Task: estimate the DFT (r2SCAN) result for the (10-1) surface of Ca5ZnO6 (#12).
Answer: γ_surf 0.74 J/m^2

Q: What does DFT (r2SCAN) give for the (11-23) surface of Ta4BeB7 (#194)?
A: The γ_surf is 2.69 J/m^2.

Task: estimate the DFT-PBEsol result for the (190) surface of Pt3Bi2Sb (#63).
Answer: γ_surf 0.79 J/m^2

Q: What does DFT (r2SCAN) give for the (101) surface of HfCoAuZn (#119)?
A: The γ_surf is 2.03 J/m^2.